Calculated properties

Q: What does DD-PBE0 on HSE06 geometries give for Y on Si's site in 4H-SiC (P63mc) (4H polytype, charge 0, spin 1/2, on the quasi-cubic site of Si, about Cs symmetry, nucleus: C with 3 Si at 1.85 to 1.88 Å and 1 Y at 2.23 Å, with the most spin)?
A: The ¹³C Fermi contact term a is 59.9 MHz, the ¹³C anisotropic hyperfine parameter b (A∥ = a + 2b) is 49.6 MHz and the Voronoi spin population of the atom is 0.516 electrons.